First-principles data

ReWS<sub>2</sub>Se<sub>2</sub> (Pm, no. 6) | MACE-MPA-0 (machine-learned potential) (remark: doubtful: it includes the strain energy of another functional's geometry) | mixing enthalpy with respect to R3m WSSe and R3m ReSSe -27.50 meV/atom